Relaxed structures from a DFT study of an O vacancy near the interface of HfO2 on Ge(001)

They can include metastable forms and reference structures, such as a clean host or a free molecule. Learned potentials proposed many of the starting structures, and made any amorphous part.

A periodic cell (Ge88H4Hf37O85, charge -2), relaxed in r2SCAN:
214
Lattice="11.3521 0 0 0 11.3521 0 -0.0988 -0.4446 27.7928" pbc="T T T"
Ge 11.068 8.838 0.418
Ge 0.394 2.493 0.482
Ge 8.176 5.532 0.519
Ge 5.878 7.965 0.495
Ge 2.698 0.071 0.59
Ge 8.745 0.029 0.654
Ge 5.135 3.261 0.662
Ge 3.324 5.032 0.685
Ge 9.833 7.06 1.66
Ge 7.083 9.826 1.704
Ge 4.224 1.401 1.938
Ge 1.306 9.931 1.942
Ge 10.096 1.438 2.046
Ge 1.484 4.119 1.97
Ge 6.95 4.123 2.048
Ge 4.225 6.924 1.96
Ge 11.298 5.644 3.161
Ge 8.492 8.45 3.236
Ge 5.677 11.249 3.212
Ge 2.778 8.446 3.262
Ge 8.512 2.779 3.364
Ge 2.803 2.701 3.462
Ge 5.653 5.623 3.477
Ge 0.011 11.291 3.492
Ge 7.087 1.291 4.708
Ge 9.92 4.267 4.719
Ge 1.363 7.009 4.673
Ge 4.233 9.874 4.686
Ge 4.22 4.165 4.83
Ge 7.097 7.086 4.765
Ge 9.873 9.833 4.763
Ge 1.415 1.346 4.896
Ge 11.326 8.417 6.142
Ge 2.861 -0.084 6.214
Ge 8.474 -0.08 6.175
Ge 5.688 2.733 6.166
Ge 11.316 2.824 6.188
Ge 2.767 5.614 6.158
Ge 8.511 5.669 6.173
Ge 5.641 8.474 6.152
Ge 4.272 1.354 7.628
Ge 9.892 1.377 7.58
Ge 1.379 4.225 7.632
Ge 7.09 4.208 7.565
Ge 4.19 7.049 7.558
Ge 9.93 7.043 7.629
Ge 1.386 9.85 7.569
Ge 7.058 9.873 7.596
Ge -0.03 -0.065 8.98
Ge 5.664 -0.088 9.034
Ge 2.83 2.8 9.017
Ge 8.522 2.829 9.009
Ge 5.607 5.607 8.958
Ge 2.784 8.458 9.006
Ge 8.525 8.506 9.017
Ge 11.315 5.621 9.075
Ge 7.054 7.053 10.315
Ge 1.414 1.33 10.385
Ge 7.115 1.369 10.36
Ge 4.186 9.873 10.434
Ge 4.232 4.218 10.473
Ge 9.936 4.191 10.533
Ge 1.357 7.088 10.465
Ge 9.94 9.912 10.509
Ge 5.639 2.653 11.784
Ge 8.416 5.696 11.799
Ge 5.665 8.454 11.758
Ge 2.811 -0.02 11.861
Ge 8.591 0.117 11.868
Ge 0.055 2.68 11.905
Ge 2.785 5.713 11.867
Ge 0.01 8.514 11.993
Ge 7.103 4.096 13.12
Ge 6.986 10.086 13.056
Ge 3.937 1.649 13.302
Ge 1.303 4.309 13.288
Ge 4.349 7.04 13.284
Ge 9.786 7.107 13.314
Ge 1.348 10.078 13.436
Ge 10.094 1.292 13.504
Ge 5.358 -0.017 14.401
Ge 5.265 5.041 14.374
Ge 9.012 3.279 14.49
Ge 10.675 5.154 14.45
Ge 8.065 8.476 14.484
Ge 3.143 8.791 14.533
O 6.694 7.351 14.667
Ge 3.108 3.916 14.952
O 4.362 10.025 15.234
Ge 0.406 0.326 15.27
H 6.248 0.521 15.57
H 11.14 5.376 15.877
O 5.844 5.156 16.088
O 8.611 3.018 16.224
O 2.668 8.31 16.162
O 3.403 2.727 16.254
O 2.93 5.306 16.316
O 8.045 8.835 16.252
O 10.796 10.741 16.472
O 8.451 5.909 16.647
Hf 6.61 7.091 16.683
O 0.077 7.848 16.987
O 4.971 7.959 17.255
O 4.339 0.483 17.38
Hf 7.474 4.152 17.43
Hf 1.85 6.863 17.387
O 2.09 10.606 17.444
O 8.132 0.436 17.512
O 5.757 2.947 17.547
Hf 4.039 9.717 17.476
Hf 2.477 1.269 17.753
Hf 4.071 4.257 17.773
Hf 6.237 1.02 17.935
O 0.294 5.591 17.904
Hf 0.255 9.667 18.025
Hf 9.842 6.659 18.124
Hf 8.205 9.751 18.132
O 6.118 10.22 18.172
O 2.233 3.269 18.276
O 5.814 5.492 18.442
Hf 9.746 1.472 18.523
O 7.606 7.664 18.466
O 0.513 1.147 18.595
O 9.881 8.556 18.755
O 8.354 5.209 18.923
O 2.877 5.666 18.883
O 1.907 8.238 18.86
O 8.051 2.664 18.954
O 10.471 3.417 18.953
O 9.847 10.845 18.999
Hf 0.88 4.251 19.317
O 3.936 9.842 19.519
O 5.772 0.925 19.846
O 2.915 1.086 19.784
O 4.284 3.712 19.903
Hf 6.796 6.43 19.866
O 0.733 10.185 20
O 10.265 6.093 20.14
O 7.702 10.104 20.136
Hf 9.067 3.986 20.425
O 5.942 8.127 20.498
Hf 5.706 10.2 20.517
O 10.065 1.401 20.641
Hf 0.984 0.816 20.661
Hf 2.433 9.077 20.711
Hf 4.472 2.025 20.935
O 1.245 2.836 20.856
Hf 3.413 5.422 20.865
O 1.267 5.424 21.015
Hf 9.465 10.4 21.035
O 7.86 5.428 21.286
O 3.34 7.327 21.361
O 5.373 5.755 21.487
O 10.457 3.945 21.909
Hf 10.97 6.702 21.919
O 9.513 8.55 21.908
O 8.061 3.01 22.029
O 4.187 9.536 22.008
O 2.02 10.815 22
O 0.876 8.291 22.102
O 5.426 0.308 22.213
O 10.917 -0.168 22.339
O 8.339 0.16 22.373
Hf 5.177 7.737 22.391
O 3.229 1.727 22.491
O 5.356 3.136 22.537
Hf 1.024 3.87 22.63
O 3.054 4.376 22.555
Hf 9.668 1.862 22.742
Hf 6.794 4.504 22.728
O 6.76 9.187 22.747
Hf 3.641 -0.148 23.29
O 0.341 2.044 23.407
O 9.534 6.409 23.36
O 6.769 6.674 23.377
Hf 0.609 9.837 23.426
O 0.657 5.713 23.514
Hf 6.782 -0.225 23.75
Hf 8.381 8.174 23.66
Hf 3.863 3.193 24.003
O 4.597 7.469 24.32
O 2.442 9.828 24.287
O 9.52 3.391 24.411
O 10.334 9.039 24.431
O 9.318 0.963 24.61
O 5.001 10.405 24.618
O 1.868 3.669 24.676
O 7.349 4.538 24.704
O 6.729 1.583 24.76
O 3.11 1.372 24.927
O 4.825 4.711 24.886
O 7.983 9.877 24.897
O 0.312 -0.172 25.122
Hf 9.347 5.361 25.073
Hf 1.133 1.696 25.25
Hf 6.059 6.279 25.296
Hf 1.442 5.708 25.441
O 8.121 6.986 25.474
Hf 8.267 2.397 25.646
Hf 3.669 8.845 25.562
Hf 9.735 10.614 25.584
O 2.18 7.504 25.693
O 10.987 5.718 26.147
O 11.158 2.452 26.638
O 5.229 7.807 26.647
O 8.609 4.108 26.936
O 2.543 4.94 26.939
H 0.276 8.041 26.887
O 8.511 0.593 26.976
H 5.511 2.433 27.039
O 3.363 9.957 27.215
O 1.563 0.899 27.568
O 6.686 6.051 27.599
O 9.856 9.782 27.577

A periodic cell (Ge88H4Hf37O85, charge -2), relaxed in r2SCAN:
214
Lattice="11.3521 0 0 0 11.3521 0 -0.0988 -0.4446 27.7928" pbc="T T T"
Ge 0.297 2.417 0.471
Ge 8.108 5.488 0.538
Ge 5.824 7.922 0.516
Ge 11.06 8.731 0.452
Ge 2.619 0.041 0.607
Ge 5.069 3.193 0.641
Ge 3.257 4.957 0.647
Ge 8.76 11.252 0.679
Ge 9.782 6.988 1.683
Ge 7.047 9.755 1.716
Ge 4.166 1.348 1.941
Ge 1.415 4.052 1.941
Ge 4.158 6.848 1.941
Ge 6.883 4.046 2.037
Ge 1.272 9.859 1.962
Ge 10.046 1.357 2.075
Ge 11.245 5.563 3.162
Ge 5.624 11.184 3.201
Ge 2.733 8.366 3.271
Ge 8.441 8.377 3.25
Ge 2.73 2.636 3.449
Ge 8.447 2.704 3.364
Ge 5.586 5.547 3.467
Ge 11.318 11.209 3.511
Ge 7.025 1.214 4.708
Ge 9.869 4.186 4.715
Ge 1.309 6.926 4.675
Ge 4.195 9.797 4.68
Ge 4.151 4.089 4.821
Ge 7.041 7.005 4.761
Ge 9.822 9.754 4.776
Ge 1.368 1.27 4.899
Ge 11.272 8.327 6.146
Ge 5.617 2.651 6.157
Ge 11.266 2.744 6.186
Ge 2.711 5.532 6.162
Ge 8.461 5.588 6.165
Ge 5.597 8.399 6.151
Ge 2.815 11.183 6.204
Ge 8.414 11.193 6.176
Ge 7.032 4.125 7.538
Ge 4.149 6.966 7.547
Ge 4.214 1.262 7.629
Ge 9.839 1.294 7.568
Ge 1.328 4.138 7.636
Ge 9.879 6.952 7.637
Ge 1.351 9.751 7.556
Ge 7.009 9.791 7.608
Ge 5.572 5.53 8.941
Ge 11.28 11.193 8.939
Ge 2.785 2.714 9.02
Ge 8.457 2.751 8.978
Ge 2.736 8.346 9.001
Ge 8.475 8.418 9.027
Ge 5.597 11.171 9.044
Ge 11.265 5.528 9.084
Ge 7.048 1.301 10.335
Ge 7.004 6.959 10.333
Ge 1.332 1.248 10.352
Ge 4.141 9.738 10.445
Ge 9.861 4.092 10.517
Ge 4.187 4.168 10.458
Ge 1.327 6.976 10.48
Ge 9.913 9.835 10.483
Ge 2.699 -0.167 11.796
Ge 8.551 0.057 11.799
Ge 5.644 2.667 11.762
Ge 8.391 5.616 11.814
Ge 5.599 8.301 11.813
Ge -0.028 2.597 11.864
Ge 2.718 5.566 11.909
Ge -0.008 8.428 11.964
Ge 7.039 9.94 12.974
Ge 4.043 1.382 13.112
Ge 7.104 4.038 13.19
Ge 1.389 4.01 13.295
Ge 9.854 6.971 13.302
Ge 4.23 6.897 13.367
Ge 10.016 1.194 13.477
Ge 1.296 9.979 13.455
Ge 5.489 -0.126 14.311
Ge 10.811 5.019 14.409
Ge 8.185 8.417 14.441
Ge 9.062 3.23 14.5
Ge 5.315 4.993 14.521
Ge 3.14 8.77 14.58
O 6.76 7.367 14.671
Ge 2.792 2.605 14.883
O 4.41 10.025 15.181
Ge 0.328 0.276 15.251
O 4.299 3.671 15.265
H 6.295 0.56 15.442
H 11.18 5.291 15.86
O 6.017 5.287 16.15
O 8.182 8.888 16.197
O 8.72 3.077 16.26
O 3.204 5.734 16.333
O 2.702 8.474 16.251
O 10.81 10.764 16.597
O 8.564 6.006 16.664
Hf 6.742 7.219 16.698
O 0.152 7.852 16.974
O 5.071 8.038 17.27
O 4.406 0.691 17.367
Hf 7.593 4.246 17.435
Hf 1.974 6.875 17.41
Hf 4.212 9.816 17.406
O 2.189 10.685 17.407
O 8.271 0.581 17.538
O 5.866 3.046 17.471
Hf 4.264 4.529 17.505
O 2.557 3.26 17.834
O 6.24 10.38 17.789
O 0.412 5.617 17.936
Hf 6.33 1.143 17.969
Hf 2.559 1.209 18.015
Hf 0.443 9.631 17.993
Hf 8.332 9.912 18.042
Hf 9.951 6.787 18.111
O 5.884 5.604 18.484
O 7.726 7.79 18.476
Hf 9.788 1.62 18.61
O 0.569 1.407 18.672
O 9.982 8.774 18.681
O 2.956 5.605 18.835
O 10.549 3.596 18.919
O 8.432 5.302 18.942
O 1.986 8.27 18.89
O 8.095 2.767 18.99
Hf 1.126 4.119 19.104
O 9.849 -0.26 19.332
O 4.071 9.909 19.487
O 5.801 0.941 19.87
Hf 6.9 6.55 19.876
O 0.978 10.357 19.869
O 2.96 1.095 19.953
O 4.328 3.721 19.962
O 7.608 10.16 19.998
O 10.286 6.382 20.086
Hf 9.202 4.12 20.439
O 5.975 8.201 20.535
Hf 2.488 9.153 20.681
Hf 5.699 10.278 20.652
Hf 0.856 0.871 20.779
O 10.11 1.855 20.766
O 1.309 2.884 20.799
O 1.355 5.374 20.837
Hf 3.469 5.438 20.816
Hf 4.531 2.086 21.007
Hf 9.241 10.329 21.135
O 7.946 5.557 21.305
O 3.381 7.369 21.307
O 5.428 5.81 21.49
O 10.532 4.449 21.94
Hf 10.94 6.693 21.917
O 9.41 8.496 21.921
O 8.12 3.153 22.03
O 0.86 8.355 21.984
O 4.158 9.599 22.032
O 1.971 10.912 22.075
O 10.843 -0.209 22.177
O 5.407 0.366 22.306
O 8.255 0.247 22.392
Hf 5.152 7.771 22.381
O 3.25 1.806 22.548
Hf 1.059 3.975 22.521
O 5.395 3.188 22.642
O 3.097 4.462 22.564
Hf 6.817 4.606 22.696
O 6.757 9.295 22.732
Hf 9.554 1.885 22.764
O 0.291 2.08 23.228
Hf 0.616 9.836 23.348
Hf 3.595 -0.083 23.354
O 0.843 5.864 23.448
O 6.753 6.777 23.388
O 9.564 6.455 23.462
Hf 8.35 8.166 23.714
Hf 6.728 -0.215 23.866
Hf 3.821 3.271 24.027
O 2.438 9.76 24.248
O 4.571 7.51 24.318
O 9.475 3.373 24.431
O 10.351 9.03 24.39
O 9.439 0.905 24.627
O 1.77 3.685 24.597
O 7.283 4.669 24.657
O 4.97 10.475 24.682
O 2.985 1.392 24.943
O 6.874 1.566 24.892
O 8.006 9.888 24.922
O 0.353 -0.186 25.037
O 4.731 4.769 24.994
Hf 1.008 1.74 25.132
Hf 9.265 5.367 25.108
Hf 6.013 6.306 25.308
Hf 1.428 5.713 25.405
O 8.092 7.025 25.53
Hf 3.614 8.828 25.596
Hf 9.806 10.547 25.597
Hf 8.452 2.276 25.786
O 2.179 7.482 25.816
O 10.971 5.669 26.091
O 10.99 2.323 26.615
O 5.2 7.82 26.67
O 8.561 4.086 26.94
O 2.455 4.804 26.898
H 0.278 7.919 26.932
O 8.578 0.489 27.011
H 5.444 2.349 27.026
O 3.303 9.97 27.214
O 1.454 0.834 27.584
O 6.634 6.017 27.605
O 9.878 9.683 27.586

A periodic cell (Ge88H4Hf37O85), relaxed in r2SCAN:
214
Lattice="11.3521 0 0 0 11.3521 0 -0.0988 -0.4446 27.7928" pbc="T T T"
Ge 0.499 2.469 0.449
Ge 11.052 8.822 0.448
Ge 8.168 5.495 0.531
Ge 5.877 7.933 0.492
Ge 2.715 0.003 0.608
Ge 3.355 5.021 0.61
Ge 8.719 0.033 0.702
Ge 5.16 3.241 0.685
Ge 9.816 7.038 1.678
Ge 7.077 9.801 1.725
Ge 4.229 1.373 1.941
Ge 1.524 4.119 1.944
Ge 4.212 6.906 1.947
Ge 10.127 1.463 2.014
Ge 1.304 9.905 1.97
Ge 6.955 4.115 2.088
Ge 11.306 5.623 3.154
Ge 5.676 11.231 3.229
Ge 2.775 8.421 3.279
Ge 8.485 8.435 3.259
Ge 8.531 2.765 3.373
Ge 0.009 -0.048 3.489
Ge 2.823 2.705 3.461
Ge 5.643 5.628 3.486
Ge 7.091 1.281 4.716
Ge 9.926 4.26 4.732
Ge 1.357 6.99 4.684
Ge 4.226 9.866 4.705
Ge 4.225 4.166 4.84
Ge 7.084 7.087 4.793
Ge 9.872 9.84 4.764
Ge 1.417 1.351 4.902
Ge 11.322 8.419 6.142
Ge 2.852 -0.092 6.233
Ge 8.468 -0.089 6.191
Ge 5.692 2.734 6.169
Ge 11.316 2.823 6.21
Ge 2.765 5.608 6.17
Ge 8.503 5.659 6.186
Ge 5.635 8.484 6.187
Ge 4.266 1.368 7.629
Ge 9.877 1.375 7.594
Ge 1.383 4.23 7.65
Ge 7.082 4.201 7.588
Ge 4.174 7.054 7.577
Ge 9.914 7.058 7.628
Ge 1.373 9.834 7.596
Ge 7.046 9.894 7.638
Ge 11.307 -0.061 8.989
Ge 2.827 2.8 9.036
Ge 8.501 2.815 9.039
Ge 5.588 5.611 8.969
Ge 8.512 8.504 9.042
Ge 5.655 -0.036 9.068
Ge 11.31 5.644 9.066
Ge 2.77 8.439 9.055
Ge 7.031 7.043 10.335
Ge 1.406 1.327 10.392
Ge 4.159 9.919 10.437
Ge 7.087 1.407 10.453
Ge 4.24 4.212 10.502
Ge 9.947 4.205 10.505
Ge 1.327 7.058 10.532
Ge 9.931 9.918 10.518
Ge 5.63 8.489 11.736
Ge 8.43 5.675 11.783
Ge 2.799 0.024 11.905
Ge 8.544 0.075 11.902
Ge 0.031 2.681 11.886
Ge 5.599 2.699 11.904
Ge 2.724 5.588 11.934
Ge 0.011 8.556 12.017
Ge 6.9 10.099 13.116
Ge 7.141 4.126 13.214
Ge 4.114 7.165 13.16
Ge 9.772 7.14 13.263
Ge 3.83 1.745 13.373
Ge 1.25 4.199 13.418
Ge 10.051 1.324 13.455
Ge 1.299 10.144 13.494
Ge 5.749 5.797 14.259
Ge 5.291 0.08 14.429
Ge 9.101 3.3 14.544
Ge 10.655 5.24 14.453
Ge 8.094 8.505 14.507
Ge 3.097 8.903 14.601
O 6.785 7.242 14.75
Ge 0.404 0.532 15.187
O 4.351 10.089 15.277
H 6.207 0.614 15.56
Ge 1.992 3.746 15.938
H 11.115 5.511 15.876
O 5.546 5.441 16.006
O 2.765 8.332 16.231
O 8.989 2.913 16.332
O 2.728 5.365 16.258
O 8.062 8.76 16.292
O 3.474 2.864 16.526
O 10.725 -0.155 16.588
O 8.495 5.856 16.686
Hf 6.681 7.097 16.875
O 0.08 8.072 17.038
O 8.024 0.403 17.207
O 6.014 3.091 17.291
O 5.109 8.092 17.328
Hf 1.846 6.993 17.44
O 2.136 10.704 17.397
O 4.363 0.599 17.453
Hf 7.796 4.12 17.529
Hf 4.384 4.498 17.509
O 1.384 3.256 17.648
Hf 4.115 9.826 17.558
Hf 2.458 1.315 17.855
Hf 9.802 1.425 17.938
O 0.292 5.726 17.885
Hf 6.287 1.163 17.951
Hf 9.894 6.954 18.12
Hf 0.31 9.917 18.103
Hf 8.14 9.893 18.129
O 6.109 10.321 18.225
O 6.122 5.524 18.373
O 7.788 7.633 18.557
O 0.481 0.97 18.667
O 3.201 5.84 18.653
O 9.879 8.924 18.714
O 10.303 3.262 18.808
O 7.996 2.442 18.869
O 1.88 8.392 18.903
O 9.566 -0.142 19.089
O 8.575 5.105 19.092
Hf 0.556 4.272 19.265
O 4.218 3.649 19.526
O 3.94 9.873 19.59
O 2.844 1.088 19.788
O 5.764 0.964 19.872
Hf 6.984 6.365 19.99
O 10.412 6.69 19.984
O 7.693 9.99 20.143
O 0.493 10.199 20.119
Hf 9.023 3.568 20.5
O 6.006 8.061 20.514
O 1.307 2.893 20.628
Hf 3.457 5.436 20.64
Hf 5.735 10.184 20.586
Hf 0.839 0.874 20.77
Hf 4.405 2.078 20.797
O 1.402 5.492 20.78
Hf 2.404 9.057 20.796
O 10.198 1.729 20.928
Hf 9.505 10.226 20.974
O 3.363 7.298 21.308
O 10.623 4.433 21.416
O 7.907 5.177 21.353
O 5.418 5.691 21.387
Hf 10.927 6.685 21.875
O 9.475 8.424 21.93
O 1.985 10.805 22.02
O 4.157 9.463 22.058
O 5.482 0.199 22.245
O 0.883 8.289 22.161
O 8.356 -0.027 22.309
O 8.154 2.869 22.252
O 5.403 3.051 22.33
O 3.13 4.228 22.271
O 10.855 -0.234 22.352
O 3.27 1.657 22.419
Hf 1.11 3.941 22.429
Hf 5.185 7.666 22.378
Hf 6.751 4.417 22.794
O 6.746 9.108 22.79
Hf 9.65 1.603 22.888
O 0.374 2.106 23.206
Hf 3.669 -0.193 23.282
O 0.781 5.705 23.389
O 9.574 6.303 23.406
O 6.797 6.58 23.363
Hf 0.597 9.818 23.483
Hf 8.378 8.078 23.699
Hf 6.828 -0.27 23.795
Hf 3.911 3.096 23.852
O 4.634 7.433 24.323
O 2.401 9.897 24.376
O 9.579 3.17 24.519
O 1.966 3.677 24.483
O 4.976 4.678 24.512
O 10.326 9.012 24.474
O 8.837 0.756 24.612
O 5.001 10.355 24.64
O 6.447 1.627 24.725
O 7.405 4.378 24.759
O 3.104 1.363 24.861
O 0.106 -0.012 25.034
O 7.922 9.705 24.973
Hf 1.148 1.761 25.126
Hf 9.389 5.227 25.102
Hf 1.52 5.687 25.345
Hf 6.078 6.238 25.294
O 8.123 6.849 25.482
Hf 8.027 2.402 25.617
O 2.193 7.492 25.617
Hf 3.703 8.84 25.562
Hf 9.632 10.547 25.632
O 11.072 5.638 26.063
O 0.074 2.586 26.616
O 5.24 7.754 26.633
O 2.735 4.904 26.784
H 0.239 8.005 26.908
O 8.432 0.574 27.015
O 8.616 4.045 26.969
H 5.579 2.431 27.063
O 3.405 9.866 27.265
O 1.56 0.777 27.556
O 6.664 5.992 27.596
O 9.827 9.765 27.607

A periodic cell (Ge88H4Hf37O85, charge -2), relaxed in r2SCAN:
214
Lattice="11.3521 0 0 0 11.3521 0 -0.0988 -0.4446 27.7928" pbc="T T T"
Ge 0.411 2.473 0.47
Ge 8.182 5.513 0.537
Ge 5.883 7.938 0.49
Ge 11.082 8.8 0.475
Ge 2.703 0.044 0.591
Ge 3.328 5.021 0.649
Ge 8.742 0.006 0.707
Ge 5.138 3.25 0.668
Ge 9.819 7.041 1.694
Ge 7.073 9.801 1.719
Ge 4.222 1.386 1.937
Ge 1.481 4.12 1.942
Ge 4.214 6.911 1.947
Ge 1.318 9.921 1.968
Ge 10.105 1.439 2.055
Ge 6.946 4.114 2.063
Ge 11.294 5.627 3.166
Ge 5.669 11.236 3.218
Ge 2.781 8.431 3.277
Ge 8.476 8.437 3.257
Ge 2.791 2.701 3.446
Ge 8.51 2.769 3.375
Ge 5.638 5.621 3.476
Ge 0.009 11.29 3.503
Ge 7.076 1.281 4.712
Ge 9.912 4.261 4.728
Ge 1.349 7 4.678
Ge 4.224 9.871 4.699
Ge 4.201 4.163 4.819
Ge 7.073 7.083 4.783
Ge 9.858 9.835 4.766
Ge 1.406 1.355 4.898
Ge 11.308 8.419 6.139
Ge 2.847 -0.081 6.216
Ge 8.457 -0.088 6.187
Ge 5.665 2.731 6.153
Ge 11.302 2.823 6.198
Ge 2.751 5.607 6.159
Ge 8.489 5.659 6.176
Ge 5.626 8.483 6.177
Ge 4.255 1.362 7.626
Ge 9.864 1.379 7.584
Ge 1.366 4.225 7.639
Ge 7.061 4.196 7.558
Ge 4.16 7.053 7.56
Ge 9.897 7.053 7.618
Ge 1.361 9.858 7.564
Ge 7.035 9.89 7.631
Ge 5.578 5.601 8.943
Ge 11.302 -0.051 8.979
Ge 2.817 2.795 9.026
Ge 8.472 2.814 9.015
Ge 11.285 5.638 9.048
Ge 2.753 8.468 9.003
Ge 8.498 8.502 9.036
Ge 5.643 -0.044 9.065
Ge 7.007 7.036 10.319
Ge 1.385 1.34 10.395
Ge 7.068 1.409 10.447
Ge 1.313 7.096 10.45
Ge 4.133 9.914 10.424
Ge 4.227 4.223 10.476
Ge 9.91 4.194 10.481
Ge 9.915 9.931 10.503
Ge 5.601 8.469 11.722
Ge 2.666 5.619 11.81
Ge 8.393 5.662 11.773
Ge 2.79 0.023 11.901
Ge 8.545 0.088 11.902
Ge 5.571 2.692 11.9
Ge 0.04 2.758 11.858
Ge -0.02 8.539 11.979
Ge 4.082 7.111 13.116
Ge 6.92 10.047 13.09
Ge 7.127 4.109 13.222
Ge 9.758 7.102 13.248
Ge 10.085 1.354 13.427
Ge 3.836 1.708 13.416
Ge 1.416 4.165 13.361
Ge 1.28 10.106 13.461
Ge 5.671 5.723 14.288
Ge 5.307 0.007 14.39
Ge 10.76 5.215 14.358
Ge 9.134 3.327 14.534
Ge 8.054 8.427 14.495
Ge 3.072 8.847 14.573
O 6.703 7.2 14.744
Ge 0.429 0.515 15.163
O 4.332 10.037 15.249
H 6.21 0.522 15.544
H 11.086 5.612 15.792
Ge 1.762 3.643 15.891
O 5.448 5.377 16.033
O 2.734 8.287 16.21
O 8.934 2.917 16.313
O 2.621 5.269 16.312
O 7.994 8.74 16.269
O 3.349 2.762 16.375
O 10.75 -0.16 16.577
O 8.423 5.833 16.655
Hf 6.607 7.053 16.867
O 0.083 7.998 17.022
O 8.027 0.372 17.198
O 5.903 3.038 17.335
O 5.062 8.075 17.334
O 4.375 0.561 17.442
Hf 1.841 6.916 17.436
O 2.126 10.683 17.406
Hf 7.691 4.11 17.49
Hf 4.073 9.805 17.513
Hf 4.155 4.357 17.573
Hf 6.289 1.129 17.931
Hf 2.512 1.348 17.86
Hf 9.825 1.429 17.901
O 0.288 5.671 17.974
Hf 9.876 6.881 18.103
Hf 0.308 9.854 18.066
Hf 8.146 9.861 18.117
O 2.164 3.427 18.344
O 6.105 10.281 18.251
O 6.089 5.493 18.369
O 7.758 7.613 18.535
O 0.545 1.065 18.641
O 9.865 8.874 18.629
O 3.241 5.9 18.712
O 8.034 2.448 18.82
O 10.417 3.226 18.806
O 1.846 8.368 18.898
O 9.621 -0.169 19.026
O 8.582 5.073 19.021
Hf 0.683 4.22 19.349
O 3.923 9.855 19.548
O 4.379 3.696 19.726
O 2.913 1.115 19.826
O 5.805 0.961 19.857
Hf 6.966 6.35 19.95
O 10.312 6.709 20.011
O 0.457 10.2 20.089
O 7.725 10.06 20.16
Hf 9.056 3.583 20.434
O 6.038 8.075 20.508
Hf 5.729 10.184 20.51
Hf 0.897 0.867 20.739
Hf 3.472 5.422 20.688
O 1.274 2.854 20.835
O 1.383 5.499 20.843
Hf 2.418 9.035 20.76
O 10.199 1.64 20.907
Hf 4.481 2.058 20.874
Hf 9.544 10.332 20.979
O 7.921 5.181 21.294
O 3.387 7.306 21.317
O 5.429 5.708 21.422
O 10.599 4.404 21.483
Hf 10.927 6.693 21.851
O 9.521 8.535 21.939
O 4.207 9.491 22.01
O 2.012 10.793 21.969
O 0.91 8.261 22.118
O 5.471 0.247 22.212
O 8.141 2.885 22.168
O 10.903 -0.224 22.394
O 8.389 0.029 22.425
O 3.078 4.309 22.399
Hf 5.207 7.68 22.364
O 3.274 1.686 22.463
O 5.394 3.085 22.48
Hf 1.056 3.94 22.546
Hf 6.811 4.437 22.782
O 6.768 9.117 22.814
Hf 9.645 1.658 22.862
Hf 3.663 -0.182 23.248
O 0.351 2.088 23.326
O 9.544 6.371 23.363
O 6.801 6.599 23.351
O 0.72 5.732 23.462
Hf 0.624 9.781 23.451
Hf 8.409 8.148 23.687
Hf 6.782 -0.295 23.772
Hf 3.847 3.167 23.919
O 4.639 7.459 24.31
O 2.474 9.798 24.26
O 9.578 3.357 24.424
O 10.374 8.977 24.48
O 1.894 3.684 24.589
O 5.002 10.404 24.634
O 4.892 4.69 24.716
O 9.425 0.91 24.763
O 6.841 1.534 24.752
O 7.393 4.49 24.759
O 3.09 1.373 24.891
O 8.027 9.85 24.938
O 0.359 -0.204 25.126
Hf 9.369 5.329 25.074
Hf 1.119 1.693 25.186
Hf 6.085 6.253 25.281
Hf 1.472 5.702 25.396
O 8.128 6.959 25.476
Hf 3.694 8.829 25.555
Hf 8.329 2.37 25.697
O 2.199 7.496 25.677
Hf 9.783 10.529 25.657
O 11.027 5.692 26.119
O 11.201 2.45 26.623
O 5.244 7.777 26.638
O 2.625 4.906 26.861
H 0.273 7.995 26.936
O 8.506 0.557 27.033
H 5.526 2.431 27.045
O 8.66 4.083 26.978
O 3.367 9.929 27.214
O 1.563 0.864 27.578
O 6.691 6.019 27.596
O 9.869 9.747 27.643
